Simulation summary

According to HSE, germanium (Ge) has a Ge–Ge distance to the 4 nearest Ge neighbors of 2.46 angstrom and a Ge–Ge bond-stretching force constant (4 nearest Ge neighbours) of 7.2 eV/Å².